DFT results

DFT-r2SCAN predicts that Ca2O9Rb2Si3 (space group Pc, No. 7) (remark: signs depend on the cell's orientation) has an electro-optic tensor element r62 of 0.18 pm/V, an electro-optic tensor element r31 of 0.17 pm/V, an electro-optic tensor element r11 of 0.08 pm/V and an electro-optic tensor element r13 of 0.06 pm/V. DFT-r2SCAN gives AgAsS3Zn (space group Cc, No. 9) (remark: signs depend on the cell's orientation) an electro-optic tensor element r33 of 6.00 pm/V, an electro-optic tensor element r42 of 2.59 pm/V, an electro-optic tensor element r31 of -2.08 pm/V, an electro-optic tensor element r11 of -1.90 pm/V, an electro-optic tensor element r62 of 1.56 pm/V and an electro-optic tensor element r21 of 1.56 pm/V. DFT-r2SCAN predicts that KBPO4F (space group Cc) (remark: signs depend on the cell's orientation) has an electro-optic tensor element r53 of 0.74 pm/V, an electro-optic tensor element r31 of 0.67 pm/V, an electro-optic tensor element r21 of -0.42 pm/V, an electro-optic tensor element r62 of -0.41 pm/V, an electro-optic tensor element r42 of 0.40 pm/V and an electro-optic tensor element r11 of -0.31 pm/V. r²SCAN and r²SCAN+rVV10 predicts that BaLa2Se4 (space group I-42d) (remark: signs depend on the cell's orientation) has an electro-optic tensor element r41 of -1.16 pm/V and an electro-optic tensor element r63 of -0.10 pm/V. r²SCAN and r²SCAN+rVV10 predicts that ordered Sr0.5Ca0.5Te0.5Se0.5 (space group R3m, No. 160) (remark: signs depend on the cell's orientation) has an electro-optic tensor element r33 of 0.41 pm/V, an electro-optic tensor element r13 of 0.11 pm/V, an electro-optic tensor element r22 of 0.07 pm/V and an electro-optic tensor element r51 of 0.06 pm/V. DFT-r2SCAN gives N4WZn3 (space group I-42m, No. 121) (remark: signs depend on the cell's orientation) an electro-optic tensor element r41 of 2.83 pm/V and an electro-optic tensor element r63 of 2.67 pm/V. DFT-r2SCAN gives BaGe3O9Sn (space group P-6c2, No. 188) (remark: signs depend on the cell's orientation) an electro-optic tensor element r22 of -0.80 pm/V. DFT-r2SCAN gives CsClO3 (space group R3m) (remark: signs depend on the cell's orientation) an electro-optic tensor element r51 of 1.65 pm/V, an electro-optic tensor element r13 of 1.50 pm/V, an electro-optic tensor element r22 of -1.39 pm/V and an electro-optic tensor element r33 of -0.65 pm/V.